First-principles data

Within LAK on r2SCAN+rVV10 geometries, 2H-MoSe2:Fe (P63/mmc, [Fe] = 6.7×10²⁰ cm⁻³, 4.17% of Mo sites) (bulk van der Waals crystal, ordered neutral dopants, lattice fixed at undoped-host r2SCAN+rVV10 values, mm2 (C2v) site, without spin-orbit coupling) (remark: not checked against measurements; another form is close in energy, and other methods may prefer it) is found to have a computed mean energy of the majority-spin Fe d level in the gap above the valence band edge of 0.69 eV, a computed bottom of the majority-spin Fe d level in the gap, above the valence band edge of 0.58 eV, a computed top of the majority-spin-channel Fe d defect band in the gap, referenced to the VBM of 0.81 eV, a percent occupancy of the majority-spin Fe d level in the forbidden gap of 0.0 % and a PDOS weight on Fe of the majority-spin Fe-d in-gap state of 34 %.